{"formula": "In2Al2N3Sb", "sg": "Pm, monoclinic", "case": "neutral In-on-Al antisite (InAl) (site 4 of 4), 32-atom host supercell, chemical potentials taken from the elemental phases", "xc": "r2SCAN+SOC", "remark": "doubtful: it includes the strain energy of another functional's geometry", "formation energy E_f [eV]": 2.41}
{"formula": "K3Ir2O6 (potassium iridium oxide)", "sg": "R-3, rhombohedral", "case": "neutral Ir vacancy (VIr) (site 2 of 3), 44-atom host supercell, chemical potentials taken from the elemental phases", "xc": "DFT (PBEsol)", "remark": "doubtful: the cells may be in different spin or electronic states, so their differences needn't come from the stated change", "formation energy E_f [eV]": 2.71}
{"formula": "ordered Ga0.5Al0.5P0.5Sb0.5", "sg": "P-4m2, tetragonal", "case": "neutral Al-on-Ga antisite (AlGa), 32-atom host supercell, chemical potentials taken from the elemental phases", "xc": "r2SCAN+D4", "formation energy E_f [eV]": -0.24}
{"formula": "ordered MoSe1.5Te0.5", "sg": "R3m, rhombohedral", "case": "neutral Mo vacancy (VMo) (next to 6 Se), 24-atom host supercell, chemical potentials taken from the elemental phases", "xc": "rev-vdW-DF2", "formation energy E_f [eV]": 5.04}
{"formula": "Zn8S5Se3", "sg": "R3m", "case": "neutral Zn vacancy (site 8 of 8), 48-atom cell, from the pure elements", "xc": "PET-MAD-S 1.6 (machine-learned potential)", "formation energy E_f [eV]": 4.14}
{"formula": "ordered Ba0.75Ca0.25Te", "sg": "Cmmm, orthorhombic", "case": "neutral interstitial O atom (O_i), 32-atom host supercell, chemical potentials taken from the elemental phases", "xc": "r2SCAN meta-GGA", "formation energy E_f [eV]": -1.33}
{"formula": "Ta4Mo3Ir", "sg": "Pmmm", "case": "neutral Ta vacancy (next to 2 Ir and 6 Mo), 32-atom cell, from the pure elements", "xc": "r2SCAN+SOC", "formation energy E_f [eV]": 4.60}
{"formula": "ordered Mg0.5Cd0.5S0.5Te0.5", "sg": "Pmm2, orthorhombic", "case": "neutral Cd vacancy (VCd), 32-atom host supercell, chemical potentials taken from the elemental phases", "xc": "DFT (PBEsol)", "formation energy E_f [eV]": 2.69}
{"formula": "Mg2YSnN (magnesium yttrium tin nitride)", "sg": "P4/mmm, tetragonal", "case": "neutral Sn-on-Y antisite (SnY), 30-atom host supercell, chemical potentials taken from the elemental phases", "xc": "AM05", "remark": "doubtful: it includes the strain energy of another functional's geometry", "formation energy E_f [eV]": 3.80}
{"formula": "PdO2F2", "sg": "P-1", "case": "neutral F vacancy (site 2 of 2), 30-atom cell, from the pure elements", "xc": "SevenNet-l3i5 (machine-learned potential)", "remark": "doubtful: it includes the strain energy of another functional's geometry", "formation energy E_f [eV]": 2.22}
{"formula": "V-Cu-Ga compound VCuGa2", "sg": "P4/mmm, tetragonal", "case": "neutral Ga-on-vanadium antisite (Ga_V), 32-atom host supercell, chemical potentials taken from the elemental phases", "xc": "r2SCAN meta-GGA", "formation energy E_f [eV]": 2.73}
{"formula": "Ba2Sc2O5 (barium scandium oxide)", "sg": "Ima2, orthorhombic", "case": "neutral interstitial Cu atom (Cu_i), 36-atom host supercell, chemical potentials taken from the elemental phases", "xc": "r2SCAN meta-GGA", "formation energy E_f [eV]": 2.96}
{"formula": "AuAg5Te8 (gold silver telluride)", "sg": "I-4, tetragonal", "case": "neutral Au self-interstitial (Au_i), 28-atom host supercell, chemical potentials taken from the elemental phases", "xc": "r2SCAN+SOC", "remark": "doubtful: it includes the strain energy of another functional's geometry", "formation energy E_f [eV]": 0.71}
{"formula": "Sr2Pd4SnSb3", "sg": "P-4m2", "case": "neutral O interstitial, 30-atom cell, from the pure elements", "xc": "MS-B86bl", "remark": "doubtful: it includes the strain energy of another functional's geometry", "formation energy E_f [eV]": -1.58}
{"formula": "V-Cr compound V5Cr", "sg": "P6_3/mmc, hexagonal", "case": "neutral vanadium vacancy (Vac_V) (12-fold site), V-rich case, periodic cell with 36 atoms", "xc": "PET-MAD-S 1.6 (machine-learned potential)", "formation energy E_f [eV]": 2.31}
{"formula": "LaScNiS3", "sg": "P21/m", "case": "neutral S interstitial, 24-atom cell, from the pure elements", "xc": "PET-OMat-S (machine-learned potential)", "formation energy E_f [eV]": 0.52}
{"formula": "Ti3TaAl8", "sg": "Amm2", "case": "neutral Ti vacancy (site 2 of 3), 36-atom cell, from the pure elements", "xc": "SCAN+rVV10", "remark": "doubtful: it includes the strain energy of another functional's geometry", "formation energy E_f [eV]": 2.31}
{"formula": "Zr4Ru7Si6 (zirconium ruthenium silicide)", "sg": "Im-3m, cubic", "case": "neutral Ru vacancy (VRu) (12-fold site), 34-atom host supercell, chemical potentials taken from the elemental phases", "xc": "N12", "remark": "doubtful: it includes the strain energy of another functional's geometry", "formation energy E_f [eV]": 2.39}
{"formula": "MgPb4Se5 (magnesium lead selenide)", "sg": "C2/m, monoclinic", "case": "neutral Se-on-Pb antisite (SePb) (site 1 of 2), 30-atom host supercell, chemical potentials taken from the elemental phases", "xc": "r2SCAN-L", "remark": "doubtful: it includes the strain energy of another functional's geometry", "formation energy E_f [eV]": 2.46}
{"formula": "Ba2CuTeO6", "sg": "I4/mmm", "case": "neutral O interstitial, 30-atom cell, from the pure elements", "xc": "HSE06 hybrid DFT", "remark": "doubtful: it includes the strain energy of another functional's geometry", "formation energy E_f [eV]": 1.97}
{"formula": "Zr-Zn-Al compound Zr4Zn3Al", "sg": "P4/mmm, tetragonal", "case": "neutral Zn vacancy (VZn) (site 1 of 2), 32-atom host supercell, chemical potentials taken from the elemental phases", "xc": "DFT (PBEsol)", "formation energy E_f [eV]": 2.14}
{"formula": "Ca-Ag-Zn compound CaAg2Zn9", "sg": "C2/m, monoclinic", "case": "neutral Zn vacancy (VZn) (site 3 of 3), 36-atom host supercell, chemical potentials taken from the elemental phases", "xc": "r2SCAN meta-GGA", "remark": "doubtful: a label or description may not fit the structure that was computed", "formation energy E_f [eV]": 0.33}
{"formula": "La3Y3ScSe8", "sg": "R-3m", "case": "neutral Sc-on-La antisite, 30-atom cell, from the pure elements", "xc": "PET-OMat-S (machine-learned potential)", "formation energy E_f [eV]": 1.12}
{"formula": "CsKAgSb (cesium potassium silver antimonide)", "sg": "P2_1/m, monoclinic", "case": "neutral Sb self-interstitial (Sb_i), 32-atom host supercell, chemical potentials taken from the elemental phases", "xc": "r2SCAN+rVV10", "formation energy E_f [eV]": 1.17}
{"formula": "KNa2YCl6 (potassium sodium yttrium chloride)", "sg": "R3, rhombohedral", "case": "neutral Cl vacancy (VCl) (site 1 of 2), 30-atom host supercell, chemical potentials taken from the elemental phases", "xc": "r2SCAN+D3(BJ)", "formation energy E_f [eV]": 5.02}
{"formula": "Ta3Mo3C4 (tantalum molybdenum carbide)", "sg": "P4mm, tetragonal", "case": "neutral Mo vacancy (VMo) (site 1 of 3), 40-atom host supercell, chemical potentials taken from the elemental phases", "xc": "HSE06 hybrid DFT", "remark": "doubtful: it includes the strain energy of another functional's geometry", "formation energy E_f [eV]": 2.76}
{"formula": "TaMo", "sg": "P4/nmm", "case": "neutral Mo-on-Ta antisite (next to 5 Mo and 9 Ta), 32-atom cell, Ta-rich", "xc": "r2SCAN meta-GGA", "formation energy E_f [eV]": 0.31}
{"formula": "Ni-Zn compound Ni3Zn4", "sg": "P6_3/m, hexagonal", "case": "neutral interstitial C atom (C_i), Ni-rich case, periodic cell with 28 atoms", "xc": "BEEF-vdW", "remark": "doubtful: it includes the strain energy of another functional's geometry", "formation energy E_f [eV]": 2.70}
{"formula": "Cd5ZnSTe5", "sg": "Pmm2, orthorhombic", "case": "neutral S self-interstitial (S_i), 24-atom host supercell, chemical potentials taken from the elemental phases", "xc": "PET-OMat-S (machine-learned potential)", "formation energy E_f [eV]": 0.93}
{"formula": "Cs2Li2ZrSe4", "sg": "C222", "case": "neutral Cs vacancy, 36-atom cell, from the pure elements", "xc": "r2SCAN meta-GGA", "formation energy E_f [eV]": 3.85}
{"formula": "ordered Cd0.5Zn0.5Se0.5Te0.5", "sg": "I2_12_12_1, orthorhombic", "case": "neutral Zn-on-Cd antisite (ZnCd) (site 2 of 2), 32-atom host supercell, chemical potentials taken from the elemental phases", "xc": "r2SCAN meta-GGA", "formation energy E_f [eV]": -0.03}
{"formula": "ordered BeZnS0.5Te1.5", "sg": "P-4m2, tetragonal", "case": "neutral Te-on-Be antisite (TeBe), 32-atom host supercell, chemical potentials taken from the elemental phases", "xc": "DFT (PBEsol)", "formation energy E_f [eV]": 2.87}